Task: estimate the RPBE//rev-vdW-DF2 result for an adlayer of N(CH3)2 on Al/Co-terminated CoAl(110) (0.91 nm² cell) (remark: not checked against measurements; the surface itself rearranges; at best metastable in rev-vdW-DF2; a forced packing, past saturation).
Answer: mean formation energy per adsorbate (8.8 per nm², against CH4(g), NH3(g) and H2(g)) 5.51 eV

Task: estimate the r2SCAN+rVV10//rev-vdW-DF2 result for the reaction Ru(CH2CHCHCH2)(PhEt)* + O* → Ru(CH2CHCHCH)(PhEt)* + OH* on Ru(10-11) (PhEt: ethylbenzene) (remark: the same calculation in rev-vdW-DF2 missed its lab check).
Answer: activation barrier from the separately adsorbed reactants 1.65 eV

Q: What does r²SCAN give for Ta on Hf's site in HfO2 (space group Pca21) (net spin 1 μB at charge 0 and 2 μB at charge -1)?
A: The mass-weighted displacement ΔQ between the charge states (0/-1) is 1.46 amu^½ Å and the largest displacement of an atom between the charge states (0/-1) is 0.12 Å.

Task: estimate the PBEsol ΔSCF on r2SCAN+rVV10 geometries result for a surface In atom (bonded to 5 O; 4.2 Å below the adsorbate-free surface's top heavy atom) beside reacted SiCl4 (split into Cl3Si (on O) and Cl (on Ga)) on am-InGaZnO4 with a surface OH concentration of 6.9 per nm² (coverage 0.86 per nm²) (remark: its lab check passed, but had no case like this; one small patch, and a learned potential made the glass; the surface is metastable, as it has a lower form; its calibration, in a metal, may not carry over; other products may be lower).
Answer: core-level In 3d5/2 binding energy (from the vacuum level of the adsorbate-free surface, calibrated to one measured line) 449.00 eV

Task: estimate the transition-state theory on rev-vdW-DF2//r2SCAN+rVV10 result for MoOCl4 adsorbed on AlN(0001) with 3/4 ML NH2 and 1/4 ML NH3 on the top-layer Al atoms (1.00 nm² cell) (remark: not checked against measurements; an electron probably moves on adsorption; the adsorbed molecule is an ion; the polar slab has an unscreened field).
Answer: Arrhenius activation energy of molecular desorption (250 °C) 0.64 eV, log10 of the rate constant of molecular desorption in s⁻¹ (150 °C) 9.0, log10 of the rate constant of molecular desorption in s⁻¹ (250 °C) 10.5, log10 of the rate constant of molecular desorption in s⁻¹ (350 °C) 11.4 and log10 of the rate constant of molecular desorption in s⁻¹ (450 °C) 12.1

Task: estimate the ωB97M-V//ωB97X-D3(BJ) result for the gas-phase dissociative electron attachment e⁻ + MoOCl(NEtMe) → MoCl(NEtMe) + O⁻ (remark: not checked against measurements; a ground state's spin is unsure).
Answer: thermochemical threshold energy at 0 K 4.99 eV

Q: What does transition-state theory on optB88-vdW//r2SCAN+rVV10 give for the reaction SiH3(NSi2H6) → SiH2(NSi2H6)* + H* on clean Cu(111) (0.88 nm² cell, gas at 10 Pa) (remark: r2SCAN+rVV10 missed its lab check on sticking probabilities)?
A: The Arrhenius activation energy of the reaction from the adsorbed state (250 °C) is 0.04 eV, the log10 of the rate constant of the reaction from the adsorbed state in s⁻¹ (250 °C) is 12.6, the log10 of the reverse rate constant in s⁻¹ (250 °C) is 7.8 and the log10 of the reaction probability per collision (250 °C) is -3.2.

Q: What does HSE06 on r2SCAN+rVV10 geometries give for wurtzite AlN doped with 4.17% Y on the cation sites (stress-free, one quasi-random Al46Y2N48 cell, uniform polarization reversal through the layered hexagonal structure) (remark: not checked against measurements)?
A: The switching barrier is 221.0 meV per formula unit.